Calculated properties

Crystal & Theory & Remark & Result \\
\hline
amorphous Sn$_{22.6}$Ga$_{11.5}$Zn$_{1.8}$O$_{64.2}$ & r2SCAN+rVV10 & a learned potential made the glass & harmonic heat capacity (100 K) 0.165 J/(g K); harmonic heat capacity (150 K) 0.250 J/(g K); harmonic heat capacity (200 K) 0.317 J/(g K); harmonic heat capacity (250 K) 0.368 J/(g K); harmonic heat capacity (300 K) 0.405 J/(g K); harmonic heat capacity (400 K) 0.453 J/(g K) \\
amorphous Si$_{20.5}$B$_{15.4}$O$_{64.1}$ & r2SCAN+rVV10 & a learned potential made the glass & density 2.032 g/cm³; Young's modulus 43.535 GPa; mean coordination of the cations 3.559; mean bond length 1.527 Å; formation energy -2.793 eV/atom \\
amorphous germanium-selenium (23 at.% Ge and 77 at.% Se) & r2SCAN+rVV10 & a learned potential made the glass; this method failed its lab check; its conductivities tend to be low & Allen-Feldman thermal conductivity (100 K) 0.126 W/(m K); Allen-Feldman thermal conductivity (150 K) 0.134 W/(m K); Allen-Feldman thermal conductivity (200 K) 0.138 W/(m K); Allen-Feldman thermal conductivity (250 K) 0.139 W/(m K); Allen-Feldman thermal conductivity (400 K) 0.142 W/(m K); Allen-Feldman thermal conductivity (500 K) 0.142 W/(m K) \\
amorphous germanium-tellurium-selenium (33 at.% Ge, 39 at.% Te and 28 at.% Se) & r2SCAN & a learned potential made the glass & static dielectric constant 17.574 \\